Calculated properties

When a two-dimensional crystal of Sn₂TiSSe₅ in Cm, No. 8 (1 layer) is calculated with PBE+D3(BJ), the cleavage energy E_cl is 0.40 J/m^2.

We ran DFT (PBEsol) on the Fe_Ga defect (site 3 of 4) in AlGa₄As₅ in R3m, No. 160 (1 in 12) and found that its lattice constant a is 4.012 Å, its c-axis length is 49.20 Å, its mean distance between the dopant and its 4 nearest neighbours is 2.373 Å and its per-atom volume change ΔV/V_0 is -0.690 %.